1. L12 TiPt3 (#221), point defect Be(Pt), on 1 of 24 sublattice sites: r2SCAN N(E) within ~0.4 eV of E_F 0.826 states/eV per atom
2. (100)-oriented Ir5Rh4 surface (#139), thickness t = 8.1 Å: PET-MAD-S 1.6 (machine-learned potential) surface formation energy 2.6 J m-2
3. Sr3Pd3GaSn2 (#38): r2SCAN volume 24 Å3/atom
4. Au4AgSn, (010) film, about 13 Å thick (on the ordered crystal's own axes): PBEsol lattice constant a 5.036 Å, b-axis length 5.042 Å, mean nearest-neighbour (NN) spacing 2.835 Å, thickness d from the bottommost to the topmost atom 11.57 Å
5. (11-20)-oriented ScInSe2 surface (#160), thickness t = 9.6 Å: HSE06 surface formation energy 0.5 J m-2
6. (100)-oriented LaAg4Al2 surface (#139), thickness t = 3.5 Å: MS-B86bl (remark: doubtful) N(E) within ~0.2 eV of E_F 0.558 states/eV per atom
7. Cd4GaP7 (P1), middle pair: optB86b-vdW (remark: doubtful: it includes the strain energy of another functional's geometry) pair interaction energy (negative = attractive) -0.206 eV
8. Hf2Ni3CuAl2 (P3m1), (11-20) surface, 10.2 Å film: PBEsol surface formation energy 2.3 J m-2